non-crystalline In-Ga oxide of metal composition In:Ga = 1:2, O atom (neighbours Ga at 1.88 Å (which has 5 O), In at 2.06 Å (6 O), In at 2.17 Å (6 O); 3.12 Å from the defect) at an O vacancy (charge 0; the missing O was bonded to 3 Ga; nearest metals Ga at 1.5 Å, Ga at 1.5 Å, Ga at 2.4 Å, Ga at 3.0 Å and Ga at 3.0 Å), broadening width 1 eV, energies corrected to reproduce the experimental peak in ZnO
functional: LAK with a full core hole on r²SCAN geometries
remark: such values missed their lab check; a learned potential made the glass
peak energy of the O K-edge absorption (5th of 5 peaks): 546.1 eV

the gas-phase silylation SiBr4 + Si2Cl6 → SiBr3SiCl3 + SiBrCl3
functional: CCSD(T)//ωB97X-D3(BJ)
remark: not checked against measurements
reaction enthalpy at 298 K: -8.7 kJ/mol

bare GaN(10-10), surface Ga atom (bonded to 3 N, and to N of the adsorbate; 0.1 Å below the adsorbate-free surface's top heavy atom) beside intact adsorbed HNMe2, coverage 1.01 per nm²
functional: HSE06 ΔSCF on r²SCAN+rVV10 geometries
remark: its lab check passed, but had no case like this; its calibration, in a metal, may not carry over
core-level Ga 2p3/2 binding energy (from the vacuum level of the adsorbate-free surface, calibrated to one measured line): 1121.78 eV

gaseous SnCl3(hfac)⁺, doublet, cation of: trichloro(hexafluoroacetylacetonato)tin
functional: ωB97X-D3(BJ)
Hirshfeld charge on the Sn atom: 0.67 e
Hirshfeld charge on each Cl atom: -0.07 e
Hirshfeld charge on the hexafluoroacetylacetonato ligand: 0.50 e
Hirshfeld spin population on the Sn atom: 0.01
Hirshfeld spin population on each Cl atom: 0.00
Hirshfeld spin population on the hexafluoroacetylacetonato ligand: 0.99

(2×1)-reconstructed Ge(100) surface with each dimer atom capped by a single F, etch step (*Ge)GeF3 + HCl(g) → *GeH + GeClF3(g) (HCl breaking the last Ge-Ge back bond; once the site has reacted with 2 F2), simulation cell of 1.28 nm²
functional: HSE06-D3(BJ)//r²SCAN+rVV10 with a ωB97M-V cluster correction
remark: not checked against measurements; a better way to the gas may need less; may include the relief of strain in an etched pit; other bonds change too
desorption energy of the gaseous product: 0.59 eV

a-InGaZnO (In:Ga:Zn = 3:2:1), O atom (bonded to 3 In and 1 Ga at 2.09 to 2.24 Å), quenched sample no. 4, free of defects
functional: r²SCAN with semicore states
remark: such values missed their lab check; a learned potential made the glass
quadrupole coupling C_Q of ¹⁷O: 2.60 MHz

a-InGaZnO (In:Ga:Zn = 2:1:3), O atom (bonded to 3 In and 1 Zn; 3.07 Å from the defect) at an O vacancy holding one H (charge -1; as H on metal; the missing O was bonded to 2 In and 2 Zn; nearest metals In at 1.4 Å, In at 2.3 Å, Zn at 2.4 Å, Zn at 3.1 Å and Zn at 3.1 Å)
functional: HSE06 on r²SCAN geometries
remark: such values missed their lab check; a learned potential made the glass; it may ionize in a larger cell; metals trap two of the electrons, and in HSE06 such forms are almost never as stable as charge +1
quadrupole coupling C_Q of ¹⁷O: 4.49 MHz

HfCp(NMe2)3 adsorbed on bare β-Mo2N(001), molecularly adsorbed at 0.69 per nm²
functional: r²SCAN+rVV10
remark: partly dissociated, with a bond stretched by over 18%; the surface is metastable, as it has a lower form
deformation energy of the surface: 1.21 eV
deformation energy of the adsorbate: 5.61 eV
interaction energy of the deformed adsorbate and surface: -10.70 eV

AlN, Pt at the Al position (Pt_Al), N↑ − N↓ equivalent to 1 μB at q = -2 and 0 μB at q = -3
functional: HISS
remark: such values missed their lab check
vertical emission energy if radiative (electron capture at charge -2): 0.65 eV
vertical photoionization energy (electron release from charge -3): 2.79 eV
vertical emission energy if radiative (hole capture at charge -3): 3.83 eV
vertical photoionization energy (hole release from charge -2): 5.97 eV

amorphous In-Ga-Zn oxide (In:Ga:Zn = 1:2:1), O atom (bonded to 2 Ga and 1 Zn; 2.78 Å from the defect) at an O vacancy holding one H (charge +1; as H on metal; the missing O was bonded to 1 In and 2 Ga; nearest metals Ga at 1.7 Å, In at 2.7 Å, Ga at 2.9 Å, Ga at 3.0 Å and Zn at 3.1 Å)
functional: LAK on r²SCAN geometries
remark: such values missed their lab check; a learned potential made the glass
quadrupole coupling C_Q of ¹⁷O: 3.87 MHz

NH₂NH on Mo(110) in the presence of preadsorbed acac (2.3 ligands/nm²), 1.75 nm² cell, acac: acetylacetonate
functional: rev-vdW-DF2
remark: the layer has a lower arrangement that the search missed
shortest bond from adsorbate N to surface Mo: 2.14 Å
N-H bond length within the adsorbate: 1.03 Å
N-N bond length within the adsorbate: 1.46 Å

WC (P6̄m2), Br interstitial migration, Br on the C site with that atom kicked out in the ground state, at the highest saddle point for 3D diffusion, where Br has 3 C and 4 W neighbors
functional: r2SCAN meta-GGA
Bader charge of Br: -0.28 e
Bader volume of Br: 11.6 Å³

unpassivated GaP(110) surface, etch step (*F)(*PH)GaF2 → the surface without it + GaF3(g) (GaF3 leaving; once the site has reacted with 3 HF), surface area of 1.25 nm² per cell
functional: r²SCAN+rVV10
remark: it's only for a move to another site; the saddle may be that of another motion
Bader charge of the reacting P atom at the transition state: -0.03 e
Bader charge of the reacting F atom at the transition state: -0.78 e

bare, unpassivated (100) TiN, Al atom (bonded to C and 2 Cl, and to N of the surface) of intact adsorbed AlMeCl2, 0.86 nm⁻² coverage
functional: r²SCAN+rVV10
bond length Al-C: 1.95 Å
bond length Al-Cl: 2.20 Å
bond length Al-N (to the surface): 1.89 Å
height above the adsorbate-free surface's top heavy atom: 2.1 Å

gaseous SiH3(NC4H8), name: (pyrrolidino)silane
functional: binary-encounter-Bethe (BEB) theory on G0W0 levels//ωB97X-D3(BJ)
remark: not checked against measurements
total electron-impact ionization cross section at 10 eV: 0.200 Å²
total electron-impact ionization cross section at 12 eV: 0.526 Å²
total electron-impact ionization cross section at 15 eV: 2.49 Å²
total electron-impact ionization cross section at 20 eV: 6.50 Å²
total electron-impact ionization cross section at 30 eV: 12.4 Å²
total electron-impact ionization cross section at 50 eV: 16.9 Å²

amorphous In-Ga-Zn oxide (In:Ga:Zn = 4:1:1), In atom (bonded to 6 O; 3.98 Å from the defect) at interstitial H (charge -1; as H on metal; nearest metals Ga at 1.6 Å, Zn at 1.8 Å, In at 2.5 Å, Zn at 2.7 Å and Ga at 3.1 Å)
functional: r2SCAN meta-GGA
remark: such values missed their lab check, which had only other elements; a learned potential made the glass; usually not the lowest form at this charge; includes a lasting rearrangement of the glass
quadrupole coupling C_Q of ¹¹⁵In: 165 MHz
field-gradient asymmetry η: 0.49